DFT results

Sr3CdGa8(SeO3)16 (P1, triclinic) by hybrid DFT (HSE06) → calculated E_g (with SOC) 5.22 eV, theoretical density 4.69 g/cc, energy relative to competing phases 4 meV per atom
Ba16InAl31O64 (P1, triclinic) by hybrid DFT (HSE06) → calculated E_g (with SOC) 5.56 eV
Y17Bi6InO36 (P1) by r2SCANh → calculated E_g (with SOC) 3.33 eV, theoretical density 6.22 g/cc, energy relative to competing phases 105 meV per atom
Sn8(CNTe)(SCN)7F8 (Cm) by HSE06+D3 → calculated E_g (with SOC) 3.24 eV, theoretical density 3.49 g/cc, energy relative to competing phases 307 meV per atom
Cu8Ga7AsO16 (C2/m, monoclinic) by r2SCANh → calculated E_g (with SOC) 2.53 eV, theoretical density 6.20 g/cc, energy relative to competing phases 68 meV per atom
Zn8SnGe7Te8O48 (P312, trigonal) by r2SCANh → calculated E_g (with SOC) 3.72 eV, theoretical density 6.28 g/cc, energy relative to competing phases 21 meV per atom
Ag16Al15AsTe8Se24 (P1) by DFT (r2SCAN) → calculated E_g (with SOC) 1.48 eV
Hg16ZnBe15Te32 (I-4, tetragonal) by HSEsol → calculated E_g (with SOC) 1.57 eV, theoretical density 7.11 g/cc, energy relative to competing phases 16 meV per atom
RbAg3Cu4Al8Te16 (I-4, tetragonal) by HSEsol → calculated E_g (with SOC) 1.76 eV, theoretical density 5.17 g/cc, energy relative to competing phases 75 meV per atom
Cu8SnSi3S12 (P1, triclinic) by B3LYP → calculated E_g (with SOC) 1.88 eV, theoretical density 3.89 g/cc, energy relative to competing phases 5 meV per atom
TlY7Ta24N48 (Cm) by r2SCANh → calculated E_g (with SOC) 1.46 eV, theoretical density 10.70 g/cc, energy relative to competing phases 96 meV per atom
CaMg7Cd8Te4Se12 (P1) by HSEsol → calculated E_g (with SOC) 2.14 eV, theoretical density 4.61 g/cc, energy relative to competing phases 75 meV per atom
Ba12La8Ti8Nb7SbO60 (P3m1, trigonal) by hybrid DFT (HSE06) → calculated E_g (with SOC) 4.04 eV
Sr2La2MgTi3O12 (P1, triclinic) by hybrid DFT (HSE06) → calculated E_g (with SOC) 3.65 eV
CaRu15C64O64 (C2/m) by hybrid DFT (HSE06) → calculated E_g (with SOC) 1.84 eV
Mg16Ga7AlP8N32 (Cm, monoclinic) by r2SCANh → calculated E_g (with SOC) 4.04 eV, theoretical density 3.82 g/cc, energy relative to competing phases 36 meV per atom
Ba16HgMn7I48 (P-1, triclinic) by r2SCAN+U+rVV10 → calculated E_g (with SOC) 2.01 eV
Ti15Sn8GeO48 (C2, monoclinic) by r2SCANh → calculated E_g (with SOC) 3.34 eV, theoretical density 5.45 g/cc, energy relative to competing phases 50 meV per atom
Sn15CH64 (P1, triclinic) by hybrid DFT (HSE06) → calculated E_g (with SOC) 6.12 eV
InGa16Al15As32 (I-42m, tetragonal) by r2SCANh → calculated E_g (with SOC) 1.83 eV, theoretical density 4.58 g/cc, energy relative to competing phases 6 meV per atom
Pb7ZnTi12O32 (Cm, monoclinic) by HSE06+D3 → calculated E_g (with SOC) 2.79 eV, theoretical density 6.26 g/cc, energy relative to competing phases 54 meV per atom
Ga9As8N (P1, triclinic) by hybrid DFT (HSE06) → calculated E_g (with SOC) 0.67 eV
TlSc31O32(O2)16 (Cm, monoclinic) by hybrid DFT (HSE06) → calculated E_g (with SOC) 4.48 eV
Ba24Sc23AlO60 (Pm, monoclinic) by hybrid DFT (HSE06) → calculated E_g (with SOC) 4.10 eV
Bi4MnFe3O12 (P1, triclinic) by hybrid DFT (HSE06) → calculated E_g (with SOC) 2.60 eV
Be8Cd8Ge16SbP31 (P1, triclinic) by r2SCANh → calculated E_g (with SOC) 1.60 eV, theoretical density 4.17 g/cc, energy relative to competing phases 56 meV per atom
CaBe8Cd7Ge16P32 (I-4, tetragonal) by r2SCANh → calculated E_g (with SOC) 1.72 eV, theoretical density 3.97 g/cc, energy relative to competing phases 73 meV per atom
Ba16SbP7O24N8 (Cm, monoclinic) by r2SCANh → calculated E_g (with SOC) 4.16 eV, theoretical density 5.49 g/cc, energy relative to competing phases 40 meV per atom
BaCa7Ti16O40 (Fmm2) by r2SCANh → calculated E_g (with SOC) 4.51 eV, theoretical density 3.65 g/cc, energy relative to competing phases 31 meV per atom
Ca8In16O31S (R3m, rhombohedral) by r2SCANh → calculated E_g (with SOC) 3.08 eV, theoretical density 5.56 g/cc, energy relative to competing phases 29 meV per atom
La24ScIn7O48 (Cm, monoclinic) by r2SCANh → calculated E_g (with SOC) 4.19 eV, theoretical density 6.28 g/cc, energy relative to competing phases 35 meV per atom
SrAg8Cd3Zn12Ga8S32 (P1, triclinic) by r2SCANh → calculated E_g (with SOC) 2.69 eV, theoretical density 4.42 g/cc, energy relative to competing phases 24 meV per atom